Calculated properties

[DFT-LDA] Ti₄ZnSnN₂ (P-6m2, hexagonal), neutral Zn_Sn, supercell of 32 atoms: mean outward displacement of first-shell atoms from the defect site = -0.010 Å, largest displacement magnitude among host-lattice atoms = 0.029 Å
[r2SCAN meta-GGA] Sn4Ge7Si (P3m1), neutral Sn vacancy (site 2 of 4), 36-atom cell: mean outward displacement of first-shell atoms from the defect site = -0.556 Å, largest displacement magnitude among host-lattice atoms = 0.587 Å
[GGA-PBEsol] RuCuAl₂ (Amm2, orthorhombic), neutral V_Ru (next to 8 Al, 1 Cu and 5 Ru), supercell of 24 atoms: mean outward displacement of first-shell atoms from the defect site = -0.014 Å, largest displacement magnitude among host-lattice atoms = 0.066 Å
[GGA-PBE] Ge₇Si (Amm2, orthorhombic), neutral Ge_Si, supercell of 32 atoms: mean outward displacement of first-shell atoms from the defect site = 0.044 Å, largest displacement magnitude among host-lattice atoms = 0.046 Å
[PBE+D3(BJ)] WSTe (P-6m2, hexagonal), neutral V_Te, supercell of 24 atoms: mean outward displacement of first-shell atoms from the defect site = -0.145 Å, largest displacement magnitude among host-lattice atoms = 0.194 Å
[GGA-PBEsol] NaLiY₂O₄ (P2₁, monoclinic), neutral V_O (site 1 of 4), supercell of 32 atoms: mean outward displacement of first-shell atoms from the defect site = 0.109 Å, largest displacement magnitude among host-lattice atoms = 0.408 Å
[GGA-PBEsol] MnFeCoGa (F-43m), neutral Fe-on-Co antisite, 32-atom cell (remark: doubtful): mean outward displacement of first-shell atoms from the defect site = 0.012 Å, largest displacement magnitude among host-lattice atoms = 0.014 Å
[r2SCAN meta-GGA] A15 niobium-germanium, neutral V_Ge, supercell of 32 atoms: mean outward displacement of first-shell atoms from the defect site = 0.024 Å, largest displacement magnitude among host-lattice atoms = 0.026 Å
[GGA-PBEsol] PbHfO3 (Pbam), neutral Hf vacancy, 40-atom cell: mean outward displacement of first-shell atoms from the defect site = 0.226 Å, largest displacement magnitude among host-lattice atoms = 0.776 Å
[GGA-PBE] In₃Ga₅Sb₈ (Pm, monoclinic), neutral V_Sb (site 6 of 8), supercell of 32 atoms: mean outward displacement of first-shell atoms from the defect site = -0.047 Å, largest displacement magnitude among host-lattice atoms = 0.991 Å
[GGA-PBEsol] Mg₂ZnO₃ (Cc, monoclinic), neutral V_O (site 2 of 3), supercell of 36 atoms: mean outward displacement of first-shell atoms from the defect site = -0.056 Å, largest displacement magnitude among host-lattice atoms = 0.278 Å
[GGA-PBEsol] Ir₃Te₄Se₄ (P-1, triclinic), neutral Te_Ir (site 1 of 3), supercell of 33 atoms: mean outward displacement of first-shell atoms from the defect site = 0.315 Å, largest displacement magnitude among host-lattice atoms = 0.481 Å
[r2SCAN meta-GGA] magnesium tin nitride (MgSnN₂) (R3m, rhombohedral), neutral Mg_Sn, supercell of 28 atoms: mean outward displacement of first-shell atoms from the defect site = 0.001 Å, largest displacement magnitude among host-lattice atoms = 0.099 Å
[GGA-PBE] CaZnPI (R3m, rhombohedral), neutral V_P, supercell of 28 atoms: mean outward displacement of first-shell atoms from the defect site = -0.112 Å, largest displacement magnitude among host-lattice atoms = 0.130 Å
[GGA-PBE] Nb₆InSn (Pm-3, cubic), neutral V_In, supercell of 32 atoms: mean outward displacement of first-shell atoms from the defect site = -0.065 Å, largest displacement magnitude among host-lattice atoms = 0.066 Å
[GGA-PBE] CdZnTe2 (P3m1), neutral Zn-on-Te antisite (next to 1 Cd and 3 Zn), 36-atom cell: mean outward displacement of first-shell atoms from the defect site = 0.086 Å, largest displacement magnitude among host-lattice atoms = 0.607 Å